DFT results

| compound | system | theory | remark | result |
|---|---|---|---|---|
| amorphous InZnO_x (In/Zn = 1/3) | Zn atom (bonded to 4 O at 1.92 to 2.04 Å), quenched sample no. 2, free of defects | LAK on r2SCAN geometries | such values missed their lab check; a learned potential made the glass | nuclear quadrupole coupling constant C_Q of ⁶⁷Zn -20.1 MHz |
| t-phase ZrO₂ (P42/nmc) with 12.5% Bi (cation-site basis) and 3.12% compensating O vacancies (O-site basis) | stress-free, Zr₂₈Bi₄O₆₂ SQS supercell, one configuration | r2SCAN+rVV10 | the tetragonal cell is distorted, and is tetragonal only on average | volumetric mass density 6.593 g/cc; effective polar phonon frequency 224 1/cm |